K2AlBr5 in I4mm was studied in r²SCAN+SOC, where its r2SCAN gap with SOC equals 3.86 eV.
Within r2SCAN, orthorhombic Ti2S in Pnma is found to have a width of the photon-energy range with hyperbolic dispersion of 0.00 eV and an average imaginary part of the interband relative permittivity (800–2500 nm) of 46.
cubic In5S4 in Pa-3 was studied in r²SCAN+rVV10, where its Bader volume averaged over In sites equals 23.8 Å3 and its Bader volume averaged over S sites equals 30.4 Å3.
rhombohedral Y3Fe7Si2 in R-3m was studied in r2SCAN, where its ρλ product along the least favorable axis equals 39.3 ×10⁻¹⁶ Ω m².
Within r2SCAN, orthorhombic Zr3NiPt2ZnGa2 in Amm2 is found to have a ΔHf of -0.89 eV/atom.
Within HSE06, monoclinic Rb2TbYS4 in P2/m (remark: 4f levels left out) is found to have a calculated E_gap of 3.21 eV.
Within r2SCAN, SrAu12Al6 in R-3m is found to have a ΔHf of -0.37 eV/atom.
Within r2SCAN, tetragonal HfGa2Al in I4/mmm is found to have a Fermi-level DOS projected onto Hf 5d orbitals (per eV per Hf atom) of 0.61, a Fermi-level DOS projected onto Ga 4s orbitals (per eV per Ga atom) of 0.012, a Fermi-level DOS projected onto Ga 4p orbitals (per eV per Ga atom) of 0.13 and a Fermi-level DOS projected onto Al 3p orbitals (per eV per Al atom) of 0.089.